First-principles data

2-atom Au nanocluster on the CH3-capped Si(111) surface, one CH3 per top Si atom, lowest-energy geometry found, no chemical reaction with the support by HSE06+D3(BJ)//r²SCAN+rVV10 (remark: the same calculation in r2SCAN+rVV10 missed its lab check; may include a change of the surface itself; an atom lies within the surface; includes the cost of raising sunken adatoms to the surface; the intact adatom is only metastable) => island binding energy per atom with respect to well-separated adatoms (> 0 if bound) 1.03 eV, ΔE for detaching one adatom to infinite separation on the surface 2.06 eV
second transition state of F⁻ attack on the Sc2O3 model cluster ScF2(H2O)-OSc(OH)2(H2O) in aqueous solution (Sc–O cleavage pathway), 3 further explicit waters, etchant at 1 mol/L, a path on which the metal first binds the new group; at this point: 2 H transfers by ωB97M-V/SMD//B3LYP-D4 => WBI of the Sc–O bond to the leaving group 0.26, partial charge on the central Sc from IAO population analysis 1.43 e, IAO charge on the leaving O -0.77 e
α-quartz SiO2(10-10) covered with vicinal silanols at a density of 7.6 nm⁻², gain peak (mostly the umbrella of CH3 bonded to Si) in the infrared difference spectrum (after less before, reacting groups only, field normal to the surface, 20 cm-1 line width) of the step O-H* + SiMe3(NMe2) → O-SiMe3* + HNMe2, lateral cell size 1.3 nm² by r²SCAN+rVV10 (remark: not checked against measurements; the product may have lower forms) => IR intensity increase ΔI per cell, as one line of the same peak height 16 km/mol
CH3CHCH2(a) → CH3CHCH(a) + H(a) on RuAl(110)-Al/Ru by harmonic transition-state theory on rev-vdW-DF2 (remark: this method missed its lab check on barriers) => log10(kf/s⁻¹) at 200 °C 11.6, log10(kf/s⁻¹) at 300 °C 11.9, log10(kf/s⁻¹) at 400 °C 12.1, common logarithm of the rate constant of the back reaction in s⁻¹ per site, at 300 °C and unit coverages 9.0, log10 of the probability of reaction per surface impingement from the gas at 300 °C 0.0